First-principles data

With rVV10, we obtain for MgGe2HfO5 (P3m1) (at a pressure of 0.5 GPa) a cell volume per atom of 15.1 Å³/atom.